Simulation summary

* gaseous LaFCl2, name: dichlorofluorolanthanum: r²SCAN-D4//ωB97X-D3(BJ) (remark: not checked against measurements) IP_ad 9.74 eV, vertical first electron affinity 1.21 eV, EA_adiab 1.23 eV, vertical electron detachment energy of the anion 1.40 eV